Calculated properties

According to r2SCAN meta-GGA, the (211) surface of Zr5Ge4 (P41212, no. 92) has a surface formation energy of 1.8 J/m2.
At the r²SCAN+rVV10 level, the (171) surface of CsNaBa2Hg2Se2S2F2 (C2/m) shows a surface formation energy of 0.4 J/m2.
According to r2SCAN meta-GGA, the (1-10) surface of Sr16PbBi7PtSc7O48 (P-1, no. 2) has a surface formation energy of 1.2 J/m2.
At the r2SCAN meta-GGA level, the (201) surface of MgPt2Sn3 (P-4m2, no. 115) shows a surface formation energy of 0.9 J/m2.
At the r2SCAN meta-GGA level, the (221) surface of LaFe4P2 (P42/mnm, no. 136) shows a surface formation energy of 1.4 J/m2.
According to r2SCAN meta-GGA, the (100) surface of Be2PCl (Pna21) has a surface formation energy of 0.4 J/m2.
At the r²SCAN+rVV10 level, the (100) surface of ZrTiTe4 (P2/m, no. 10) shows a surface formation energy of 0.2 J/m2.
At the r2SCAN meta-GGA level, the (110) surface of Sc3Ag2Zn2 (I4/mmm) shows a surface formation energy of 1.4 J/m2.
At the r2SCAN meta-GGA level, the (11-2) surface of Ag3VO4 (C2/c) shows a surface formation energy of 0.5 J/m2.
At the r2SCAN meta-GGA level, the (114) surface of Y3Ge8 (Immm, no. 71) shows a surface formation energy of 0.8 J/m2.
According to r2SCAN meta-GGA, the (001) surface of LiSr23Zr4O32 (Cm, no. 8) has a surface formation energy of 0.6 J/m2.
At the GGA-PBEsol level, the (20-21) surface of VNi2Be (P63/mmc) (no spin) shows a surface formation energy of 2.7 J/m2.
According to r2SCAN meta-GGA, the (012) surface of Y2GaSn (P21/m, no. 11) has a surface formation energy of 1.0 J/m2.
According to r2SCAN meta-GGA, the (210) surface of MgTaIrZn (F-43m, no. 216) has a surface formation energy of 1.9 J/m2.
According to r2SCAN meta-GGA, the (113) surface of YPt5Si (P4/mmm, no. 123) has a surface formation energy of 1.8 J/m2.
According to r2SCAN meta-GGA, the (010) surface of Cu2InGaSe4 (Pmn21, no. 31) has a surface formation energy of 0.2 J/m2.
At the r²SCAN+rVV10 level, the (102) surface of Zn2SiSe4 (I-4, no. 82) shows a surface formation energy of 0.7 J/m2.
According to r2SCAN meta-GGA, the (10-11) surface of hexagonal Ni2In (P63/mmc) (no spin) has a surface formation energy of 1.2 J/m2.
According to r2SCAN meta-GGA, the (30-31) surface of Y3SnN (P63/mmc) has a surface formation energy of 1.0 J/m2.
At the r2SCAN meta-GGA level, the (201) surface of TiNbN2 (C2/m, no. 12) shows a surface formation energy of 2.0 J/m2.
At the r²SCAN+rVV10 level, the (201) surface of ludwigite-type Mg2InO2(BO3) shows a surface formation energy of 1.3 J/m2.
At the r2SCAN meta-GGA level, the (210) surface of Zr6Pd16Zn7 (Fm-3m) shows a surface formation energy of 1.6 J/m2.
According to r2SCAN meta-GGA, the (331) surface of Tb2Ni2O7 (Fd-3m) (no spin) (remark: may be polar) has a surface formation energy of 1.5 J/m2.
At the r2SCAN meta-GGA level, the (100) surface of AgIn23Sb8S48 (Pm, no. 6) shows a surface formation energy of 0.2 J/m2.
At the r2SCAN meta-GGA level, the (100) surface of Ga8Al7PbAs16 (Fmm2, no. 42) shows a surface formation energy of 0.7 J/m2.
According to r2SCAN meta-GGA, the (110) surface of BeGaB3O7 (C2/m, no. 12) has a surface formation energy of 1.2 J/m2.
At the r2SCAN meta-GGA level, the (021) surface of Hf5Ge4 (Pnma, no. 62) shows a surface formation energy of 1.9 J/m2.
According to r2SCAN meta-GGA, the (111) surface of IrPt8Zn2Al (P4/mmm, no. 123) has a surface formation energy of 1.9 J/m2.
At the r2SCAN meta-GGA level, the (10-11) surface of Ga7Al7BiAs13 (R3, no. 146) (remark: may be polar) shows a surface formation energy of 1.0 J/m2.
At the r2SCAN meta-GGA level, the (101) surface of Ag2HgSnS4 (I-42m, no. 121) shows a surface formation energy of 0.3 J/m2.
At the r²SCAN+rVV10 level, the (100) surface of Fe2Ti2TeSe (P-4m2) (no spin) (remark: may be polar) shows a surface formation energy of 1.8 J/m2.
At the r2SCAN meta-GGA level, the (100) surface of Zn7Ge(SH)8Cl8 (P1) (remark: perhaps lowered by a distortion) shows a surface formation energy of 0.2 J/m2.